DFT results

Calculations on a V$_{3}$Ni$_{2}$BiNa$_{2}$O$_{12}$(110) slab [#142] with r2SCAN+U yield an ionization energy of 6.48 eV. Calculations on ZnZr$_{3}$ [#221] with r2SCAN+rVV10 yield a density of 6.95 g/cm³, an energy above competing phases of 34 meV/atom, a cohesive energy of 5.03 eV/atom and a states at Fermi level of 0.72 per eV per atom. Calculations on Cd$_{3}$Hg [#221] with r²SCAN yield a density of 10.15 g/cm³, an energy above competing phases of 25 meV/atom, a cohesive energy of 0.90 eV/atom and a states at Fermi level of 0.34 per eV per atom. Calculations on Al$_{11}$Cu$_{5}$Li$_{16}$ [#217] with r²SCAN yield a least plasma energy over polarisations of 4.27 eV, a ratio of the second-greatest to the greatest of the three principal plasma energies of 1, a share of sunlight that a flat surface absorbs of 30 %, a transmittance of daylight through a film 10 nm thick of 59 %, a plasmonic quality −ε1/ε2 at 633 nm of 1.69 and a reflectance at 633 nm of 68 %. With HSE, we obtain for Nb$_{3}$YO$_{6}$ [#8] a theoretical least direct gap of 1.53 eV and a theoretical band gap with spin-orbit coupling of 1.06 eV. With r²SCAN, we obtain for Ru$_{4}$NdLa$_{4}$As$_{2}$P$_{2}$O$_{6}$ [#107] a bulk modulus of 89 GPa. Calculations on FeW$_{3}$B$_{3}$ [#63] (gap: HSE06) with an index that was given by hand (remark: with an index that was given by hand) yield a mask's difference in best focus between two pitches of 5.3 nm, a thickness for an optical density of 3 at 193 nm of 38 nm, a contrast of the mask's dense lines of 94.5 %, a film's refractive index n at 193 nm of 2.40 and a film's extinction coefficient k at 193 nm of 2.70. Calculations on Sn$_{2}$Ag$_{3}$Ge$_{3}$P$_{6}$ [#217] with r2SCAN with the gap of HSE06, with independent particles yield a film's extinction coefficient k at 365 nm of 2.67 and a film's refractive index n at 365 nm of 3.81. Calculations on PrNi2 [Fd-3m] with r²SCAN yield a phonon-limited resistivity at 300 K of 22.6 μΩ cm. Calculations on the (111) surface of ThTc2SiC [Cmcm] with r²SCAN yield a surface energy of 2.14 J/m2. Calculations on In$_{2}$CuAsTe$_{2}$ [#119] with HSE yield a theoretical band gap of 0.63 eV. With r²SCAN, we obtain for CuZn2AlS4 [I-4] a net magnetic moment of 0.00 μB/atom. Calculations on Al$_{2}$Li$_{6}$Si [#164] with GGA-PBEsol yield a volume of 15.3 Å³/atom. Calculations on WOF2 [I4/m] (temperature: 300) with r2SCAN+U yield a share of the heat-carrying phonons' scattering that is by four-phonon collisions at 300 K by the Boltzmann equation in r2SCAN+U of 13.2 % and a free path beyond which half of the heat is carried at 300 K by the Boltzmann equation in r2SCAN+U of 17.3 nm. Calculations on CuPtF6 [P-1] (temperature: 300) with HSE (remark: without scattering by spins) yield a lattice thermal conductivity in its best direction at 300 K by the Boltzmann equation in HSE06 of 3.76 W/(m K), a mean lattice thermal conductivity with one isotope of each element at 300 K by the Boltzmann equation in HSE06 of 2.95 W/(m K), a lattice thermal conductivity along a at 300 K by the Boltzmann equation in HSE06 of 2.89 W/(m K), a lattice thermal conductivity along b at 300 K by the Boltzmann equation in HSE06 of 2.71 W/(m K) and a lattice thermal conductivity along c at 300 K by the Boltzmann equation in HSE06 of 3.73 W/(m K). With r²SCAN, we obtain for SnCoHo [#62] (remark: 4f moments left out) a magnetisation of 0.00 T, a size of the spin polarisation at Fermi level of 0.00 % and a lead of parallel spins over the best other order of -62 meV per magnetic atom. Calculations on an InSc$_{2}$S$_{4}$(111) slab [#227] with r²SCAN yield a surface energy of 0.47 J/m2. With r2SCAN+U, we obtain for TaTi$_{2}$Cu$_{4}$BiO$_{12}$ [#1] a density of 7.20 g/cm³ and an energy above competing phases of 64 meV/atom. Calculations on tricalcium diantimonide [#164] (temperature: 900, bands: hse06, carriers: holes, doping: 19) with perturbation theory (r2SCAN) yield an electronic permittivity, as AMSET was given it of 7.7. Calculations on Na$_{4}$SrFe$_{3}$P$_{4}$O$_{16}$ [#6] with HSE06, on the structure from r2SCAN+U yield an electronic permittivity of 2.76. Calculations on Ar$_{2}$CrF$_{10}$ [#166] with HSE yield a theoretical band gap of 2.80 eV. Calculations on a Ge$_{5}$Te$_{6}$(111) slab [#9] with r²SCAN (remark: may be polar) yield a surface energy of 0.17 J/m2. With HSE, we obtain for NOF3 [R3m] a theoretical band gap of 7.72 eV. Calculations on Nb$_{2}$Ge [#189] with r²SCAN (remark: the magnetic order is undecided) yield a largest atomic moment of 0.06 μB, a magnetisation of 0.02 T, a size of the spin polarisation at Fermi level of 3 % and a lead of parallel spins over the best other order of 0.0 meV per magnetic atom.